DFT results

Ba-Ca-Ni compound Ba3CaNi (#166), point defect Zn_Ni, 1 in 7 by GGA-PBEsol => lattice parameter a 8.617 Å, c 10.55 Å, average distance from the dopant site to its 6 nearest neighbors 3.218 Å, relative change in volume per atom 2.433 %
Ta-W compound Ta3W (#123), point defect Hf_W, 1 in 8 by r²SCAN => lattice parameter a 4.634 Å, c 3.276 Å, average distance from the dopant site to its 8 nearest neighbors 2.910 Å, relative change in volume per atom 1.119 %
Sc-Zr-Zn compound ScZr12Zn3 (#123) by r²SCAN => lattice parameter a 4.389 Å, c 17.61 Å
HfZrNi2Ge4 (hafnium zirconium nickel germanide) (#99) by r²SCAN => lattice parameter a 3.797 Å, c 8.865 Å
Ta2Se (tantalum selenide) (#129), point defect W_Ta (14-fold site), 1 in 16 by r²SCAN+D3(BJ) => lattice parameter a 3.362 Å, c 9.907 Å, average distance from the dopant site to its 14 nearest neighbors 3.002 Å, relative change in volume per atom -0.394 %
LaSb (lanthanum antimonide) (#123) by r²SCAN => lattice parameter a 4.206 Å, c 3.447 Å, volumetric mass density 7.098 g/cm^3, nearest-neighbor distance averaged over all atoms 3.437 Å, minimum distance between any two atoms 3.437 Å
Cd3ZnSe4 (Pm) by r²SCAN => lattice parameter a 6.960 Å, b 4.237 Å, c 7.385 Å
Fe2O3 (R-3c) by GGA-PBEsol => lattice parameter a 4.711 Å, c 13.21 Å, volumetric mass density 6.265 g/cm^3, nearest-neighbor distance averaged over all atoms 1.871 Å, minimum distance between any two atoms 1.871 Å [experiment: Fe2O3 (haematite (α), R-3c): density 5.3 g/cm³]
NiZnAs (nickel zinc arsenide) (#216), point defect Mg_Zn, 1 in 8 by r²SCAN => lattice parameter a 5.627 Å, average distance from the dopant site to its 4 nearest neighbors 2.497 Å, relative change in volume per atom 0.754 %
CdSiN2 (#122) by r²SCAN => lattice parameter a 4.801 Å, c 8.164 Å
HfNbS2Te2 (Cm) by r²SCAN+D3(BJ) => lattice parameter a 14.00 Å, b 3.639 Å, c 6.319 Å, volumetric mass density 6.580 g/cm^3, nearest-neighbor distance averaged over all atoms 2.596 Å, mean S–neighbor distance (3 nearest neighbors) 2.488 Å
infinite-layer SrCuO2 (P4/mmm), Cr substituting for Cu, 1 in 8 by r²SCAN => lattice parameter a 3.922 Å, c 3.442 Å, average distance from the dopant site to its 4 nearest neighbors 1.964 Å, relative change in volume per atom 0.604 %